First-principles data

* (101)-oriented α-cristobalite SiO2 with surface concentrations of 2.4 × 10¹⁴ OSi(CH3)3/cm² and 2.4 × 10¹⁴ OH/cm², Sn atom (bonded to 4 Cl, and to O of the surface) of intact adsorbed SnCl4, coverage 0.61 per nm²: HSE06 ΔSCF on r2SCAN+rVV10 geometries (remark: its lab check passed, but had no case like this; one of several forms of this termination; its calibration, in a metal, may not carry over; less sure, as electrons probably drifted into a level that the hole pulls down) BE(Sn 3d5/2) relative to E_vac of the surface prior to adsorption (single-line experimental calibration) 493.33 eV
* bare W(110), Sn atom (bonded to 4 N, and to 3 W of the surface) of intact adsorbed Sn(NMe2)4, coverage 0.88 per nm²: r2SCAN ΔSCF on r2SCAN+rVV10 geometries (remark: its lab check passed, but had no case like this; its calibration, in a metal, may not carry over; at best metastable, as a reacted form is lower) binding energy of the Sn 3d5/2 photoemission line (zero at the Fermi level, calibrated using one measured line) 485.49 eV
* hydroxylated rutile SnO2(110), with 4.7 terminal OH and 4.7 bridging OH per nm², surface Sn atom (bonded to 5 O, and to O of the adsorbate; 1.9 Å below the adsorbate-free surface's top heavy atom) beside the adsorbed product of the step OH* + H2O2 → OOH* + H2O, coverage 0.78 per nm²: HSE06 ΔSCF on r2SCAN+rVV10 geometries (remark: its lab check passed, but had no case like this; its calibration, in a metal, may not carry over; the product may have lower forms) BE(Sn 3d5/2) relative to E_vac of the surface prior to adsorption (single-line experimental calibration) 492.29 eV